Calculated properties

crystal & method & remark & adatom binding energy at the foot of the step, relative to the free atom (negative if bound) [eV] \\
\hline
a single Ag adatom at a close-packed step of W(110) & r2SCAN+rVV10 & this method missed its lab check on metal adatoms; the slab's magnetism may be an artefact & -3.540 \\
single Ru atom adsorbed at the B step edge (triangular microfacet) of Ir(111) & RPBE & the same calculation in r2SCAN+rVV10 missed its lab check on metal adatoms; functionals disagree on its spin & -5.176 \\
single Ru adatom at an A step (with a square microfacet) of Ni(111) & r2SCAN+rVV10 & this method missed its lab check on metal adatoms & -5.691 \\
single Ag adatom at a B-type step on Ag(111) & r2SCAN+rVV10 & this method missed its lab check on metal adatoms & -2.973 \\
single Ru adatom at a type-A step edge (square microfacet) of Ru(0001) with every third edge atom replaced by Ti & RPBE & the same calculation in r2SCAN+rVV10 missed its lab check on metal adatoms; the adatom is metastable, as it's lower once it enters or rearranges the surface; the added element's arrangement is assumed & -5.761 \\
single Co adatom at an A-type step on Co(0001) & RPBE & the same calculation in r2SCAN+rVV10 missed its lab check on metal adatoms & -4.066 \\
isolated Ni adatom at a close-packed step edge of Mo(110) & GGA-PBEsol & the same calculation in r2SCAN+rVV10 missed its lab check on metal adatoms & -5.714 \\
single Co adatom at an A step (with a square microfacet) of Al(111) & RPBE & the same calculation in r2SCAN+rVV10 missed its lab check on metal adatoms; the adatom is metastable, as it's lower once it enters or rearranges the surface & -4.411 \\
isolated Cu adatom at a close-packed step edge of Ta(110) & GGA-PBEsol & the same calculation in r2SCAN+rVV10 missed its lab check on metal adatoms & -4.388 \\
Rh/Rh(111), single adatom at an A-type step with alternating Rh and Co edge atoms & r2SCAN+rVV10 & this method missed its lab check on metal adatoms; the added element's arrangement is assumed & -5.441 \\
isolated Al adatom at a close-packed step edge of Cu(100) & RPBE & the same calculation in r2SCAN+rVV10 missed its lab check on metal adatoms & -3.413 \\